[rev-vdW-DF2] Mo_3 cluster on the clean m-ZrO₂(1̄11) surface, lowest total energy among the structures sampled, no cluster-surface reaction (remark: the same calculation in r2SCAN+rVV10 missed its lab check; a much lower form may have been missed; the flat form isn't level): formation energy per atom with respect to bulk metal = 2.76 eV, binding energy per atom relative to free atoms (positive = bound) = 3.99 eV
[PBEsol] 6-atom Ni cluster on the bare RuO₂(110) surface, lowest total energy among the structures sampled, no cluster-surface reaction (remark: the same calculation in r2SCAN+rVV10 missed its lab check; rests on an intact structure that is metastable against reacting with the surface; the slab's magnetism may be an artefact): formation energy per atom with respect to bulk metal = 1.05 eV, binding energy per atom relative to free atoms (positive = bound) = 4.41 eV, fragmentation energy into adsorbed clusters of 4 and 2 atoms = 0.85 eV, fragmentation energy into adsorbed clusters of 3 and 3 atoms = 1.09 eV
[rev-vdW-DF2] Re_6/ML-MoTe₂ (ML = monolayer), lowest total energy among the structures sampled, no cluster-surface reaction (remark: the same calculation in r2SCAN+rVV10 missed its lab check; rests on an intact structure that is metastable against reacting with the surface): formation energy per atom with respect to bulk metal = 3.05 eV, binding energy per atom relative to free atoms (positive = bound) = 5.03 eV, fragmentation energy into adsorbed clusters of 4 and 2 atoms = 6.35 eV, fragmentation energy into adsorbed clusters of 3 and 3 atoms = 6.93 eV
[PBEsol] Mg_2 cluster on the clean m-HfO₂(1̄11) surface, lowest total energy among the structures sampled, no cluster-surface reaction (remark: the same calculation in r2SCAN+rVV10 missed its lab check): formation energy per atom with respect to bulk metal = 0.83 eV, binding energy per atom relative to free atoms (positive = bound) = 0.89 eV
[PBEsol] Co_5 cluster on the clean m-WO₃(001) surface, lowest total energy among the structures sampled, no cluster-surface reaction (remark: the same calculation in r2SCAN+rVV10 missed its lab check): formation energy per atom with respect to bulk metal = 1.42 eV, binding energy per atom relative to free atoms (positive = bound) = 4.40 eV, fragmentation energy into adsorbed clusters of 3 and 2 atoms = 0.74 eV
[RPBE] a 2-atom Ni cluster on bare C54-TiSi2(001), lowest form found, including any reaction with the surface (remark: the same calculation in r2SCAN+rVV10 missed its lab check; it reacts with the surface, and a lower structure may well be missing; the thin slab distorts; the surface is metastable, as it has a lower form): formation energy per atom with respect to bulk metal = -0.65 eV, binding energy per atom relative to free atoms (positive = bound) = 4.79 eV
[PBEsol] Fe_2 cluster on β-Si₃N₄(101̄0) with 4.5 NH₂ and 4.5 NH groups per nm², lowest total energy among the structures sampled, no cluster-surface reaction (remark: the same calculation in r2SCAN+rVV10 missed its lab check; the flat form isn't level): formation energy per atom with respect to bulk metal = 3.29 eV, binding energy per atom relative to free atoms (positive = bound) = 2.36 eV
[rev-vdW-DF2] Cu_6 on Si(100)-(2×1) fully terminated by Cl at one Cl per dimer atom, lowest total energy among the structures sampled, no cluster-surface reaction (remark: the same calculation in r2SCAN+rVV10 missed its lab check; an atom lies within the surface; a larger cell may hold a lower, longer shape; rests on an intact structure that is metastable against reacting with the surface; a cluster changed between flat and heaped in this method; the flat form isn't level): formation energy per atom with respect to bulk metal = 1.15 eV, binding energy per atom relative to free atoms (positive = bound) = 2.45 eV, fragmentation energy into adsorbed clusters of 4 and 2 atoms = 0.82 eV, fragmentation energy into adsorbed clusters of 3 and 3 atoms = 0.88 eV
[r²SCAN+rVV10] Fe ad-cluster of 4 atoms on a freestanding MoS₂ sheet one layer thick, lacking one in 16 of its top S atoms, lowest total energy among the structures sampled, no cluster-surface reaction (remark: this method missed its lab check; rests on an intact structure that is metastable against reacting with the surface): formation energy per atom with respect to bulk metal = 1.49 eV, binding energy per atom relative to free atoms (positive = bound) = 3.40 eV
[PBEsol] 3-atom Pt cluster on the bare InP(110) surface, best structure found, including reacted configurations (remark: the same calculation in r2SCAN+rVV10 missed its lab check; may include a change of the surface itself; an atom lies within the surface; it reacts with the surface, and a lower structure may well be missing): formation energy per atom with respect to bulk metal = -0.27 eV
[RPBE] cluster of 2 Pd atoms on Ti(0001), lowest total energy among the structures sampled, no cluster-surface reaction (remark: the same calculation in r2SCAN+rVV10 missed its lab check; the slab's magnetism may be an artefact; this method wrongly makes the bulk metal magnetic): formation energy per atom with respect to bulk metal = -1.17 eV
[PBEsol] 6-atom Fe cluster on the bare GaN(101̄0) surface, lowest total energy among the structures sampled, no cluster-surface reaction (remark: the same calculation in r2SCAN+rVV10 missed its lab check; a larger cell may hold a lower, longer shape; the flat form isn't level): formation energy per atom with respect to bulk metal = 1.50 eV, binding energy per atom relative to free atoms (positive = bound) = 4.15 eV, fragmentation energy into adsorbed clusters of 3 and 3 atoms = 1.51 eV